DFT results

| Formula | Symmetry | Functional | Cell volume per atom [Å³ per atom] |
|---|---|---|---|
| RhPd | P4/mmm | MACE-MPA-0 (machine-learned potential) | 14.7 |